DFT results

When the dangling orbital on arsenic coordinated by two Ga and one Al in the vicinity of the interface that Al2O3 forms with the As-terminated (001) surface of GaAs (1.0 Å into the GaAs from interface 2, the lower As-terminated (001) face of GaAs against Al2O3, total charge 0, reaction: As-H + H2O → As-OH + H2) is calculated with r2SCAN + transition-state theory with a kT/h prefactor (remark: one path at one site in one model; more than one step, with one saddle converged; not checked against measurements), the log10 of the zero-point-corrected forward rate per second (at 125 °C) is -21.1, the log10 of the zero-point-corrected forward rate per second (at 400 °C) is -6.9, the log10 of the zero-point-corrected reverse rate per second (at 125 °C) is -24.4 and the log10 of the zero-point-corrected reverse rate per second (at 400 °C) is -8.9.
We ran RPBE + transition-state theory with a kT/h prefactor on an O dangling bond (backed by one Al and one H) near the interface of amorphous Al2O3 on monolayer WSe2 (0.9 Å into the amorphous Al2O3 from interface 2, total charge 0, reaction: O-H + H′2 → O-H′ + HH′) (remark: one path at one site in one model; an end point may not be fully relaxed; not checked against measurements) and found that its log10 of the zero-point-corrected forward rate per second (at 125 °C) is -5.6, its log10 of the zero-point-corrected forward rate per second (at 400 °C) is 2.2, its log10 of the zero-point-corrected reverse rate per second (at 125 °C) is -5.5 and its log10 of the zero-point-corrected reverse rate per second (at 400 °C) is 2.3.